Calculated properties

* HfOS (space group P213), -3% strain applied along the [001] axis: r²SCAN density 8.300 g/cm3, average distance from each atom to its closest neighbor 2.231 angstrom, minimum distance from Hf to its nearest neighbors 2.061 angstrom, distance from Hf to its farthest first-shell neighbor 2.081 angstrom, strain averaged over the two transverse directions 0.976 %
* AgGa2PSe2 (space group I-4m2), +1% equibiaxial strain in (001): mBJ calculated min. direct gap 1.335 eV
* ordered CuScSeTe0.5S0.5 (space group P1), fixed Cu2Al2Se2TeS cell: GGA-PBEsol (remark: doubtful) m_e* 1.31 mₑ
* NiGeO3 (space group R32), R32 order with 75% unlike pairs: HSE06 net magnetic moment μ 0.40 Bohr magnetons per atom